At the PET-OMAD-S (machine-learned potential) level, Hg4SSe3 (P3m1) (-2.4% isotropic strain within the (0001) plane) shows a strain energy E_s of 7.949 meV atom⁻¹ and an average in-plane normal stress (+ tensile, − compressive) of -1.925 GPa.
At the PET-MAD-S 1.6 (machine-learned potential) level, Zn3MgO4 (Pm) (shear strain of +4.5% between the [100] and [001] directions) shows a strain energy E_s of 3.325 meV atom⁻¹ and a shear stress component of 1.909 GPa.
At the DFT (PBE) level, NbTaY2O8 (C2) ([010] axis strained uniaxially by +1.5%) shows a strain energy E_s of 1.304 meV atom⁻¹ and a uniaxial stress (+ tensile, − compressive) of 2.456 GPa.
According to DFT (PBEsol), rock-salt SrO (Fm-3m) ([001] axis strained uniaxially by -2%) has a strain energy E_s of 3.967 meV atom⁻¹ and a uniaxial stress (+ tensile, − compressive) of -3.763 GPa.
At the PET-MAD-S 1.6 (machine-learned potential) level, an ultrathin sheet of SnGePCl (+0.75% equibiaxial in-plane strain) shows a strain energy E_s of 0.538 meV atom⁻¹ and an average in-plane stress (tensile positive) of 0.471 N/m.
At the Stillinger-Weber (force field) level, Zn2SSe (P3m1) (+2% biaxial strain in the (0001) plane, other dimensions held) shows a strain energy E_s of 9.371 meV atom⁻¹ and an average in-plane normal stress (+ tensile, − compressive) of 3.401 GPa.
At the DFT (PBEsol) level, Sn2ZnCdCu4S8 (P-42m) ((001) plane strained biaxially by +1%, remaining dimensions unchanged) shows a strain energy E_s of 1.793 meV atom⁻¹ and an average in-plane normal stress (+ tensile, − compressive) of 1.572 GPa.
According to PET-OMat-S (machine-learned potential), MnIrGa2 (P4/mmm) (+1% uniaxial strain along [100], other dimensions held) has a strain energy E_s of 1.042 meV atom⁻¹ and a uniaxial stress (+ tensile, − compressive) of 2.329 GPa.